Computed values

Calculations on Cu on Al's site in alpha-Al2O3 [R-3c] (charge 0, spin 1, about C3 symmetry, nucleus: Al with 6 O at 1.86 to 1.97 Å, 2.64 Å from the atom with the most spin) with PBEsol on HSE06 geometries yield a quadrupole coupling eQVzz/h of ²⁷Al of 2.34 MHz and a net spin on the atom (in its Voronoi cell) of -0.003 electrons.
Calculations on carbon in an interstitial position in AlN (charge +3, spin 1/2, about C3v symmetry, nucleus: Al with 3 N at 1.83 to 1.85 Å, 3.86 Å from the atom with the most spin, mean of 3 alike) with r²SCAN on HSE06 geometries (remark: this charge is never the stable one; a lower, rearranged state exists) yield a quadrupole coupling eQVzz/h of ²⁷Al of 25.6 MHz and a net spin on the atom (in its Voronoi cell) of 0.008 electrons.